Calculated properties

| Crystal | Space group | Functional | Lowest optical phonon frequency at Γ (imaginary shown as negative) [1/cm] |
|---|---|---|---|
| rhombohedral intermetallic PdCo3 | R-3m | MACE-MPA-0 (machine-learned potential) | 88.99 |
| tetragonal intermetallic TiRuNiPt | P4mm | PET-OMat-S (machine-learned potential) | 103.3 |
| nickeline (AsNi) | P6_3/mmc | GGA-PBE | 108.4 |
| hexagonal Na3P | P6_3/mmc | GGA-PBEsol | 85.69 |